First-principles data

| Compound | Symmetry | Functional | Calculated band gap [eV] |
|---|---|---|---|
| monoclinic Co4Ni5Cu | Cm, #8 | DFT-PBEsol | 0.00 |